Calculated properties

When VNb$_2$N$_3$ (Immm, no. 71) is calculated with WC, the net magnetization is 0.15 μB per atom.

When Co2SiGe (P4/mmm) (+2% uniaxial strain along [110], other dimensions held) is calculated with DFT (LDA), the net magnetization is 0.19 μB per atom.

We ran DFT (PBEsol) on VNb$_3$O$_8$ (C222, no. 21) and found that its net magnetization is 0.05 μB per atom.

When Fe2GaAl (P4/mmm) is calculated with DFT (PBE), the net magnetization is 0.35 μB per atom.

When AlCo$_2$Mo (Fm$\bar{3}$m, no. 225) is calculated with PW91, the net magnetization is 0.62 μB per atom.

We ran DFT (PBEsol) on Eu3CoO4 (Pm-3m) and found that its net magnetization is 2.77 μB per atom.

When MnCaPBr (P4/mmm, no. 123) is calculated with DFT (PBEsol) (remark: not the ground state), the net magnetization is 1.21 μB per atom.

When NiPdPtFe (Pmmm, no. 47) is calculated with RPBE, the net magnetization is 1.17 μB per atom.